orthorhombic MgNiSi in Pnma | r2SCAN meta-GGA | magnetic moment: 0.00 μ_B/atom
HfZr2 in Cm | r2SCAN meta-GGA | magnetic moment: 0.00 μ_B/atom